First-principles data

DFT-r2SCAN predicts that V_O + H near the interface of a-Al2O3 on a-InGaZn4O7 (in the amorphous InGaZn4O7, 6.4 Å away from interface 1) (remark: one site in one model; the passivant doesn't stay bonded at the defect; includes a wider rearrangement of the stack; not checked against measurements) has a binding energy relative to interstitial H 6.9 Å into amorphous InGaZn4O7, bound positive, Fermi level at the amorphous InGaZn4O7 conduction band edge of 0.12 eV.